DFT results

crystal & symmetry & method & result \\
\hline
Lu2Ge2O7 & C2/m, no. 12 & HISS & minimum optical phonon frequency ω_min at the Γ point (imaginary modes negative) 84.56 cm^-1 \\
Lu3As2S & P-3m1, no. 164 & WC & electronic density of states near the Fermi level (within about 0.2 eV) 0.242 states/eV per atom \\
ThAg2Rb2O4 & C2/m, no. 12 & HSE06 & calculated band gap 3.42 eV \\
BaZnAg2Ga & I4mm & HSE06 & heat of formation -0.24 eV atom⁻¹ \\